Computed values

amorphous-phase Al₂O₃, θ(F) = 7.2 nm⁻², reaction Al(CH3)2* + F* + Al(CH3)3(g) → Al(CH3)3* + AlF(CH3)2(g) at a top Al atom (originally bonded to 2 O and 2 F), simulation cell with a 1.11 nm² cross-section parallel to the surface by r²SCAN+rVV10 (remark: not checked against measurements; a state may be metastable; one patch of a glass that a learned potential made; the surface is metastable, as it has a lower form) => reaction energy of the ligand uptake step 1.20 eV
five-coordinate site of α-AlF₃(01-12), reaction Al(C2H5)* + F* + Zn(C2H5)2(g) → Al(C2H5)2* + ZnF(C2H5)(g) at a top Al atom (originally bonded to 5 F), simulation cell with a 1.92 nm² cross-section parallel to the surface by ωB97M-V//r²SCAN+rVV10 (remark: not checked against measurements; a state may be metastable) => reaction energy of the ligand uptake step 2.66 eV